Computed values

a free-standing (101) film of 6 cation layers cut from anatase (I41/amd) TiO2, 2×1 cell, bare, doped with 1 Si for Ti per 39 Å² cell, dopants in the second cation layer
functional: PBEsol on r²SCAN+rVV10 geometries
remark: the same calculation in r2SCAN+rVV10 missed its lab check
segregation energy E<sub>seg</sub> with respect to the middle of the film (negative values favor segregation): -0.070 eV per Si

slab model of the tetragonal Hf<sub>0.5</sub>Zr<sub>0.5</sub>O<sub>2</sub> (101) surface (P42/nmc, free-standing, 6 cation layers), indexed on a 3.6 × 3.6 × 5.2 Å cell, Hf and Zr in alternate planes, 1×2 cell, bare, doped with 1 Si for Hf per 90 Å² cell, dopants in the second cation layer at the face with the lower vacuum level before doping
functional: LDA on r²SCAN+rVV10 geometries
remark: the same calculation in r2SCAN+rVV10 missed its lab check
segregation energy E<sub>seg</sub> with respect to the middle of the film (negative values favor segregation): 0.019 eV per Si

free-standing β-Ga<sub>2</sub>O<sub>3</sub> (100) slab (C2/m phase) with 6 cation layers, indexed on a 12.2 × 3.0 × 5.8 Å cell, 2×1 cell, bare, doped with 1 Si for Ga and 1 N for O per 35 Å² cell, dopants in the second cation layer
functional: r²SCAN+rVV10
remark: this method missed its lab check
segregation energy E<sub>seg</sub> with respect to the middle of the film (negative values favor segregation): -0.144 eV per Si

polar o-phase (Pca21) ZrO<sub>2</sub> (111) film with 6 layers of metal ions and vacuum on both sides, polar axis c, with 1 × (OH⁻ added on the positive face and H⁺ added on the negative face), doped with 1 Si for Zr per 46 Å² cell, dopants in the outermost cation layer at the polarization's negative face
functional: PBEsol on r²SCAN+rVV10 geometries
remark: the same calculation in r2SCAN+rVV10 missed its lab check; includes a lasting rearrangement of the host
segregation energy E<sub>seg</sub> with respect to the middle of the film (negative values favor segregation): -1.411 eV per Si